First-principles data

* AgYScAl (F-43m), on the lattice of MgYScAl: PBEsol density of states within about 0.2 eV of the Fermi level 0.868 states/eV per atom, mean Fermi velocity 2.650 10⁵ m/s, Drude plasma energy (mean over directions) 2.987 eV, resistivity times mean free path, ρλ (mean over directions) 17.90 10⁻¹⁶ Ω m²
* CuSnBi intermetallic (#186): vdW-DF3-opt2 density of states within about 0.2 eV of the Fermi level 0.432 states/eV per atom
* TiAgAl5 intermetallic (#123): HSE06 density of states within about 0.2 eV of the Fermi level 0.315 states/eV per atom
* LuCo2Ge2 (lutetium cobalt germanide) (#139), under uniaxial strain of +3% in the [001] direction, other dimensions fixed: HISS density of states within about 0.2 eV of the Fermi level 0.201 states/eV per atom, energy relative to the unstrained cell 10.88 meV/atom, uniaxial stress, positive in tension 7.470 GPa